DFT results

When an Al atom (bonded to 4 As at 2.48 Å; 0.7 Å into the In0.5Al0.5As from the interface) in a stack of epitaxial In0.5Al0.5As on In0.5Ga0.5As(001) with no misfit strain relaxation is calculated with HSE06 ΔSCF (remark: atoms' shifts narrowly missed their lab check; one small model of the interface; the alloy is an ordered stand-in; the frozen core made Al's shifts 12% off in test molecules), the core-level Al 2p binding-energy shift (relative to the mean line inside the In0.5Al0.5As) is -0.03 eV.